With rSCAN, we obtain for FeAg (space group No. 123) (remark: doubtful: it includes the strain energy of another functional's geometry) an energy of mixing from Ag and Fe in the Fm-3m structure of -154.1 meV/atom.